* amorphous ternary oxide containing indium and gallium in a mole ratio of 1 to 2, O atom (bonded to 2 In and 2 Ga; to 2 In and 1 Ga without the defect; 3.97 Å from the defect) at interstitial H (charge -1; as a hydroxyl; nearest metals Ga at 2.5 Å, In at 2.6 Å, Ga at 2.7 Å, In at 2.7 Å and In at 3.5 Å): r2SCAN meta-GGA (remark: such values missed their lab check; a learned potential made the glass; metals trap two of the electrons, and in HSE06 such forms are almost never as stable as charge +1; includes a lasting rearrangement of the glass) C_Q (e²qQ/h) of ¹⁷O 3.48 MHz, quadrupolar asymmetry parameter η_Q 0.61
* *H₂O → *OH + *H on Mo(110) predosed with bromine to 6.2 atoms nm⁻², cell cross-section 1.12 nm^2: optB88-vdW//rev-vdW-DF2 (remark: not checked against measurements) ΔE_r (each adsorbed species calculated separately) -1.14 eV
* diamond cubic silicon [Fd-3m], B_Si-Mnᵢ associate, minimum-energy configuration at every charge state: DD-r2SCAN relaxation volume in charge state +1 with the Fermi level at the valence band maximum -7.2 Å3, defect relaxation volume in charge state +1 at E_F = E_CBM -9.9 Å3, dΔE_f/dε for (001) in-plane biaxial strain (positive in tension), q = +1, ε_F = 0 at the VBM 56 meV/%, strain sensitivity of the defect formation energy under [110] uniaxial tensile stress, signed minimum over orientations (q = +1, Fermi level at VBM) 15 meV/%, strain coefficient of the formation energy (tension positive) for uniaxial loading along [110] with free lateral relaxation, most positive over orientations, charge +1, Fermi level at E_V 37 meV/%
* interstitial O in amorphous In-Ga oxide (In:Ga = 1:5), at a site where it rests at charge 0 as a peroxide ion, with O bonded to Ga at 1.97 Å, Ga at 2.01 Å, and O bonded to Ga at 1.95 Å, In at 2.23 Å, Fermi level at the conduction band minimum, against ½O2: HSE06 hybrid DFT (remark: a learned potential made the glass; not checked against measurements, and a related check on crystals missed; a single hole may be bound too weakly; one site in one model) defect formation energy E^f[X^q] for q = -1 0.38 eV
* gaseous pyridine: ωB97M-V without VV10//ωB97X-D3(BJ) total dipole moment 2.26 D, average static electronic dipole polarizability 9.42 Å3
* gaseous ZrCl4(AsH3), name: (arsine)tetrachlorozirconium: ωB97X-D3(BJ) ∠(Cl–Zr–Cl)_max 117 °
* Al (aluminum) [Fm-3m], random distribution of interstitial nitrogen, c = 5.8/100 per lattice site: LDA on PBEsol geometries density of states at the Fermi level 0.38 states/(eV atom)
* amorphous SiO2 with 4.1 OH per nm², band of the O-H stretch of hydrogen-bonded OH bonded to Si (the lower in wavenumber of 2 such; one mode per cell) at the reacting site before the step O-H* + SiH3(NiPr2) → O-SiH3* + HNiPr2, 1.5 nm² cell: GGA-PBEsol (remark: such values missed their lab check in r2SCAN+rVV10; one small patch, and a learned potential made the glass) vibrational frequency in the harmonic approximation 3269 cm⁻¹
* AlMe2Cl adsorbed on chlorinated monoclinic HfO2(-111), with 2.3 terminal Cl and 6.9 bridging Cl per nm², molecular adsorption, coverage 0.76 nm⁻²: HSE06-D3//r2SCAN+rVV10 (remark: not checked against measurements; counts from the monomer, though the vapour can be largely dimers) adsorption energy, defined as E(adsorbate/surface) − E(surface) − E(free adsorbate) -0.94 eV
* an O vacancy with added 2 H near the interface of amorphous Al2O3 on amorphous InGa3Zn2O8, 5.2 Å into the amorphous Al2O3 from interface 1: TASK (remark: one site in one model; the passivant doesn't stay bonded at the defect; the same calculation in HSE06 missed its lab check) (+4/+2) charge transition level above the a-InGa₃Zn₂O₈ VBM 1.41 eV
* amorphous In-Ga-Zn-O (In:Ga:Zn = 1:2:1), In atom (bonded to 6 O at 2.09 to 2.47 Å), quenched sample no. 3, free of defects: r2SCAN with semicore states (remark: such values missed their lab check, which had only other elements; a learned potential made the glass; the sign means little, as η is near 1) QCC C_Q for In-115 137 MHz
* Ru(0001) with 25% of its top-layer atoms replaced by Ti: r2SCAN+rVV10 (remark: the added element's arrangement is assumed) E_d − E_F (outermost-layer Ru atoms) -1.41 eV, E_d − E_F (outermost-layer Ti atoms) 1.00 eV
* InGaZnO₄ in the amorphous state, O atom (bonded to 1 In and 3 Zn; 3.75 Å from the defect) at an O vacancy holding two H (charge +2; as one H on metal and a hydroxyl; the missing O was bonded to 1 Ga and 3 Zn; nearest metals Zn at 1.8 Å, Zn at 1.9 Å, Zn at 2.7 Å, Ga at 3.1 Å and In at 3.4 Å): HSE06 on r2SCAN geometries (remark: such values missed their lab check; a learned potential made the glass) C_Q (e²qQ/h) of ¹⁷O 2.82 MHz
* borophosphosilicate glass (Si₂₈B₆P₄O₇₅, B:P:Si = 3:2:14), reaction P=O + NH3 → P(NH2)-OH of one molecule with one P=O bond, at one typical double bond, 1.45 Å long, between O bonded to 1 P in all and the attacked P, whose O ligands lie at 1.45, 1.57, 1.57 and 1.60 Å: transition-state theory on r2SCAN+rVV10 (remark: not checked against measurements; the glass is a bond-switching model; other bonds change too; may be several orders of magnitude too high; no tunnelling or back reaction) log10 of the reaction rate per bond in s⁻¹ at 25 °C, in equilibrium with the gas at 1 bar -19.7
* one Ni atom on free-standing pristine graphene, at 6% biaxial tension: HSE06+rVV10 on r2SCAN+rVV10 geometries (remark: not checked against measurements) cross-layer diffusion barrier starting at the landing site 3.05 eV
* F on O's site in amorphous In-Ga-Zn oxide (In:Ga:Zn = 10:1:1), charge +1, as a fluoride ion, with F bonded to Zn at 2.07 Å, In at 2.24 Å, In at 2.28 Å: r2SCAN meta-GGA (remark: a learned potential made the glass) harmonic frequency of the defect's highest localized mode with the host clamped 362 cm⁻¹, Bader charge q_Bader of that F -0.80 e